DFT results

PET-OMat-S (machine-learned potential) gives the (110) surface of B2 RuTi (Pm-3m) (8.7 Å film) a surface energy of 2.5 J/m². DFT (LDA) predicts that ferroelectric lithium tantalate(112̄0) (#161) (film thickness 7.7 Å) (remark: doubtful: it includes the strain energy of another functional's geometry) has a surface energy of 1.7 J/m². DFT (r2SCAN) gives Ag₃H₄LiPd₂(0 1 0) (#38) (film thickness 9.2 Å) (remark: doubtful: it includes the strain energy of another functional's geometry) a surface energy of 0.7 J/m². LAK predicts that a (112̄0) slab of lithium indium telluride (LiInTe₂) (#156) (film thickness 9.0 Å) (remark: doubtful: it includes the strain energy of another functional's geometry) has a surface energy of 0.3 J/m².